Computed values

With transition-state theory on r2SCAN-D4//PBE0-D3(BJ), we obtain for the gas-phase reaction Ti(NMe2)3(OiPr) → Ti(NMe2)3(OH) + propene (remark: not checked against measurements) a log10 of the high-pressure rate constant in s⁻¹ (200 °C) of -13.6, a log10 of the high-pressure rate constant in s⁻¹ (300 °C) of -8.8 and a log10 of the high-pressure rate constant in s⁻¹ (400 °C) of -5.5.

Calculations on the gas-phase reaction SiH3(iPr) → SiH4 + propene with transition-state theory on r2SCAN-D4//PBE0-D3(BJ) (remark: not checked against measurements) yield a log10 of the high-pressure rate constant in s⁻¹ (200 °C) of -21.5, a log10 of the high-pressure rate constant in s⁻¹ (300 °C) of -15.5 and a log10 of the high-pressure rate constant in s⁻¹ (400 °C) of -11.2.

With transition-state theory on r2SCAN-D4//PBE0-D3(BJ), we obtain for the gas-phase reaction Pb(OEt)2 → PbH(OEt) + MeCHO (remark: not checked against measurements; the saddle lies below the separated products) a log10 of the high-pressure rate constant in s⁻¹ (200 °C) of 1.8, a log10 of the high-pressure rate constant in s⁻¹ (300 °C) of 3.8 and a log10 of the high-pressure rate constant in s⁻¹ (400 °C) of 5.3.

With transition-state theory on ωB97M(2)//PBE0-D3(BJ), we obtain for the gas-phase reaction Ge(NMe2)2 → GeH(NMe2) + MeN=CH2 (remark: not checked against measurements) a log10 of the high-pressure rate constant in s⁻¹ (200 °C) of -4.3, a log10 of the high-pressure rate constant in s⁻¹ (300 °C) of -1.1 and a log10 of the high-pressure rate constant in s⁻¹ (400 °C) of 1.1.

With transition-state theory on ωB97M-V//PBE0-D3(BJ), we obtain for the gas-phase reaction TeH(OSiMe3) → Te + SiMe3(OH) (remark: not checked against measurements; the products need a change of spin) a log10 of the high-pressure rate constant in s⁻¹ (200 °C) of -6.2, a log10 of the high-pressure rate constant in s⁻¹ (300 °C) of -2.8 and a log10 of the high-pressure rate constant in s⁻¹ (400 °C) of -0.4.

With transition-state theory on r2SCAN-D4//PBE0-D3(BJ), we obtain for the gas-phase reaction Sb(vinyl)3 → SbH(vinyl)2 + C2H2 (remark: not checked against measurements) a log10 of the high-pressure rate constant in s⁻¹ (200 °C) of -17.0, a log10 of the high-pressure rate constant in s⁻¹ (300 °C) of -11.5 and a log10 of the high-pressure rate constant in s⁻¹ (400 °C) of -7.7.

Calculations on the gas-phase reaction CoHF → Co + HF with transition-state theory on PBE0-D3(BJ) (remark: not checked against measurements) yield a log10 of the high-pressure rate constant in s⁻¹ (200 °C) of -9.8, a log10 of the high-pressure rate constant in s⁻¹ (300 °C) of -5.7 and a log10 of the high-pressure rate constant in s⁻¹ (400 °C) of -2.8.

Calculations on the gas-phase reaction ZrCl3(NHEt) → ZrHCl3 + HN=CHMe with transition-state theory on PBE0-D3(BJ) (remark: not checked against measurements; the saddle lies below the separated products) yield a log10 of the high-pressure rate constant in s⁻¹ (200 °C) of -7.4, a log10 of the high-pressure rate constant in s⁻¹ (300 °C) of -2.9 and a log10 of the high-pressure rate constant in s⁻¹ (400 °C) of -0.2.

Calculations on the gas-phase reaction InH2(OiPr) → InH + iPrOH with transition-state theory on r2SCAN-D4//PBE0-D3(BJ) (remark: not checked against measurements) yield a log10 of the high-pressure rate constant in s⁻¹ (200 °C) of -4.8, a log10 of the high-pressure rate constant in s⁻¹ (300 °C) of -1.7 and a log10 of the high-pressure rate constant in s⁻¹ (400 °C) of 0.5.

With transition-state theory on PBE0-D3(BJ), we obtain for the gas-phase reaction Si(vinyl)4 → SiH(vinyl)3 + C2H2 (remark: not checked against measurements) a log10 of the high-pressure rate constant in s⁻¹ (200 °C) of -27.8, a log10 of the high-pressure rate constant in s⁻¹ (300 °C) of -20.6 and a log10 of the high-pressure rate constant in s⁻¹ (400 °C) of -15.5.

With transition-state theory on CCSD(T)//PBE0-D3(BJ), we obtain for the gas-phase reaction GaH2(SiH3) → GaH + SiH4 (remark: not checked against measurements) a log10 of the high-pressure rate constant in s⁻¹ (200 °C) of -4.5, a log10 of the high-pressure rate constant in s⁻¹ (300 °C) of -1.5 and a log10 of the high-pressure rate constant in s⁻¹ (400 °C) of 0.5.

With transition-state theory on PBE0-D3(BJ), we obtain for the gas-phase reaction Si(NEtMe)4 → Si(NHMe)(NEtMe)3 + C2H4 (remark: not checked against measurements) a log10 of the high-pressure rate constant in s⁻¹ (200 °C) of -18.6, a log10 of the high-pressure rate constant in s⁻¹ (300 °C) of -13.0 and a log10 of the high-pressure rate constant in s⁻¹ (400 °C) of -9.1.

With transition-state theory on r2SCAN-D4//PBE0-D3(BJ), we obtain for the gas-phase reaction Pb(NEt2)4 → Pb(NHEt)(NEt2)3 + C2H4 (remark: not checked against measurements) a log10 of the high-pressure rate constant in s⁻¹ (200 °C) of -9.2, a log10 of the high-pressure rate constant in s⁻¹ (300 °C) of -5.3 and a log10 of the high-pressure rate constant in s⁻¹ (400 °C) of -2.5.

Calculations on the gas-phase reaction SiMe3(NiPr2) → SiMe3(NHiPr) + propene with transition-state theory on r2SCAN-D4//PBE0-D3(BJ) (remark: not checked against measurements) yield a log10 of the high-pressure rate constant in s⁻¹ (200 °C) of -16.8, a log10 of the high-pressure rate constant in s⁻¹ (300 °C) of -11.5 and a log10 of the high-pressure rate constant in s⁻¹ (400 °C) of -7.8.

Calculations on the gas-phase reaction AlCl2(O2CH) → AlHCl2 + CO2 with transition-state theory on CCSD(T)//PBE0-D3(BJ) (remark: not checked against measurements) yield a log10 of the high-pressure rate constant in s⁻¹ (200 °C) of -8.0, a log10 of the high-pressure rate constant in s⁻¹ (300 °C) of -4.2 and a log10 of the high-pressure rate constant in s⁻¹ (400 °C) of -1.5.

Calculations on the gas-phase reaction As(NHtBu)3 → As(NH2)(NHtBu)2 + Me2C=CH2 with transition-state theory on PBE0-D3(BJ) (remark: not checked against measurements) yield a log10 of the high-pressure rate constant in s⁻¹ (200 °C) of -16.6, a log10 of the high-pressure rate constant in s⁻¹ (300 °C) of -11.3 and a log10 of the high-pressure rate constant in s⁻¹ (400 °C) of -7.6.